Ba2InSbO6 in Fm-3m, no. 225; r²SCAN+rVV10; work of adhesion to Ag(001) (r2SCAN+rVV10): 1.36 J/m2; ratio of work of adhesion to work of cohesion for the interface with Ag(001) (DFT, r2SCAN+rVV10): 0.53